Calculated properties

r2SCAN run on ThMg15 (P-6m2, #187) finished: formation energy = 0.05 eV atom⁻¹
HSE06 run on SrCaMg(BO3)2 (Cm, #8) finished: formation energy = -2.89 eV atom⁻¹
r²SCAN+rVV10 run on Sr2Sc2(B2O5)(BO3)2 (P-1, #2) finished: formation energy = -3.21 eV atom⁻¹
r²SCANh run on Y17Ir6SbO36 (P1, #1) finished: formation energy = -2.96 eV atom⁻¹
r2SCAN run on TlBiSe2 (R-3m, #166) finished: formation energy = -0.51 eV atom⁻¹
r2SCAN run on LaIr2P (P6222, #180) finished: formation energy = -1.09 eV atom⁻¹
r2SCAN run on YBi2O4Cl (P4/mmm, #123) finished: formation energy = -2.23 eV atom⁻¹
r2SCAN run on Zr3Co8Cu (R3m, #160) finished: formation energy = -0.17 eV atom⁻¹
r2SCAN run on Sc3AgS (Pnma, #62) finished: formation energy = -0.92 eV atom⁻¹
r2SCAN run on Ta2Cr2C3 (R-3m, #166) finished: formation energy = -0.37 eV atom⁻¹
r2SCAN run on Ca2Zn2P3 (C2/m, #12) finished: formation energy = -0.96 eV atom⁻¹
r²SCAN+U run on Mn2O(PO4) (C2/c, #15) finished: formation energy = -2.30 eV atom⁻¹
r²SCANh run on ordered Hg0.5Zn0.5O (R-3m, #166) finished: formation energy = -0.95 eV atom⁻¹
r2SCAN run on Tm4As3Se (I4/mmm, #139) finished: formation energy = -1.88 eV atom⁻¹
r2SCAN run on Rh6CuIn3Ga2 (Cmmm) finished: formation energy = -0.51 eV atom⁻¹
r²SCAN+U run on LiBaNi(AsO4)2 (P1, #1) finished: formation energy = -1.88 eV atom⁻¹